{"compound": "BaMgAg", "space_group": "I4/mmm, no. 139", "method": "PET-OMAD-S (machine-learned potential)", "remark": "without LO-TO splitting", "highest zone-center phonon frequency [cm-1]": 214}
{"compound": "La₄Pt", "space_group": "I4/m, no. 87", "system": "Zn_Pt center, 1-in-5 replacement", "method": "DFT-PBEsol", "density of states within about 0.4 eV of the Fermi level [states/eV per atom]": 1.285}
{"compound": "Ga6As4PSb", "space_group": "P1", "method": "DFT (LDA)", "remark": "doubtful: it includes the strain energy of another functional's geometry", "energy of mixing from Ga6P5Sb and Ga6As5Sb in the Cm structure [meV/atom]": 8.140}
{"compound": "Hf₂Zr₃TiIn₂", "space_group": "Fmmm, no. 69", "method": "PET-OMat-S (machine-learned potential)", "bulk modulus [GPa]": 89}